Simulation summary

Mg on Ga's site with added H near the interface of amorphous HfO2 on amorphous InGa3Zn2O8, 2.9 Å into the amorphous InGa3Zn2O8 from interface 1
functional: TASK
remark: one site in one model; a metastable level in HSE06; involves a charge at which the stack's own anions bond to each other; its depth differs with its charge; the same calculation in HSE06 missed its lab check
Fermi level above the amorphous InGa3Zn2O8 VBM at which charge states +2 and +1 have equal formation energy: 0.01 eV

interstitial O near the a-Al2O3/a-InGa3Zn2O8 interface, 2.9 Å into the amorphous Al2O3 from interface 2, bonded to 2 O at charge +2, bonded to 3 Al at charge -2
functional: HISS
remark: one site in one model; the same calculation in HSE06 missed its lab check
Fermi level above the amorphous InGa3Zn2O8 VBM at which charge states 0 and -2 have equal formation energy: 2.83 eV